Calculated properties

With r2SCAN, with independent particles, we obtain for Fe<sub>2</sub>NiB in Pnma an imaginary part of the film's refractive index at 193 nm of 1.86 and a n (film, λ = 193 nm) of 1.48.
Calculations on NdPd2O4 in I41/a with r2SCAN, with independent particles yield an imaginary part of the film's refractive index at 193 nm of 1.05, a n (film, λ = 193 nm) of 1.98 and an absorber thickness for OD = 3 at λ = 193 nm of 101 nm.
With r2SCAN+D4, with independent particles, we obtain for Sb<sub>4</sub>SiSe<sub>4</sub> in P-3m1 an imaginary part of the film's refractive index at 193 nm of 1.62 and a n (film, λ = 193 nm) of 0.90.
With r2SCAN+rVV10, with independent particles, we obtain for Sc3Zn2Al in Cmmm an imaginary part of the film's refractive index at 193 nm of 2.76, a n (film, λ = 193 nm) of 1.65 and an absorber thickness for OD = 3 at λ = 193 nm of 39 nm.
With r2SCAN+rVV10, with independent particles, we obtain for Nb<sub>5</sub>Se<sub>8</sub> in C2/m an imaginary part of the film's refractive index at 193 nm of 2.07 and a n (film, λ = 193 nm) of 1.80.
With r2SCAN, with independent particles, we obtain for orthorhombic RuB<sub>2</sub> an imaginary part of the film's refractive index at 193 nm of 2.07, a n (film, λ = 193 nm) of 2.04 and an absorber thickness for OD = 3 at λ = 193 nm of 51 nm.
With r2SCAN, with independent particles, we obtain for La<sub>2</sub>InO in Cmcm an imaginary part of the film's refractive index at 193 nm of 1.63 and a n (film, λ = 193 nm) of 1.23.
With r2SCAN+rVV10, with independent particles, we obtain for In2Ge3Bi2 in Pnnm an imaginary part of the film's refractive index at 193 nm of 2.08, a n (film, λ = 193 nm) of 0.64 and an absorber thickness for OD = 3 at λ = 193 nm of 56 nm.
Calculations on MgZrSb in I4/mmm with r2SCAN, with independent particles yield an imaginary part of the film's refractive index at 193 nm of 2.55, a n (film, λ = 193 nm) of 1.15 and an absorber thickness for OD = 3 at λ = 193 nm of 43 nm.
Calculations on In3AlBi4 in P-43m with r2SCAN, with independent particles yield an imaginary part of the film's refractive index at 193 nm of 2.08 and a n (film, λ = 193 nm) of 0.59.
With r2SCAN+rVV10, with independent particles, we obtain for CsPb<sub>3</sub>Bi in I4mm an imaginary part of the film's refractive index at 193 nm of 1.63 and a n (film, λ = 193 nm) of 0.51.
Calculations on Zr6FeSn2 in P-62m with r2SCAN, with independent particles yield an imaginary part of the film's refractive index at 193 nm of 2.19, a n (film, λ = 193 nm) of 1.60 and an absorber thickness for OD = 3 at λ = 193 nm of 49 nm.
With r2SCAN+D4, with independent particles, we obtain for SbTe in P-3m1 an imaginary part of the film's refractive index at 193 nm of 1.34 and a n (film, λ = 193 nm) of 1.24.
Calculations on LaHf2Ir2 in I4/mmm with r2SCAN, with independent particles yield an imaginary part of the film's refractive index at 193 nm of 2.22, a n (film, λ = 193 nm) of 1.45 and an absorber thickness for OD = 3 at λ = 193 nm of 49 nm.
With r2SCAN+rVV10, with independent particles, we obtain for SmIrSb in Pnma an imaginary part of the film's refractive index at 193 nm of 2.04, a n (film, λ = 193 nm) of 2.14 and an absorber thickness for OD = 3 at λ = 193 nm of 51 nm.
With r2SCAN+rVV10, with independent particles, we obtain for Sc<sub>5</sub>AsTe<sub>5</sub> in C2/m an imaginary part of the film's refractive index at 193 nm of 1.79 and a n (film, λ = 193 nm) of 1.93.